Calculated properties

With r²SCAN, we obtain for manganese vanadium selenide (MnVSe2) (No. 164) a volume per atom of 19.2 Å3/atom.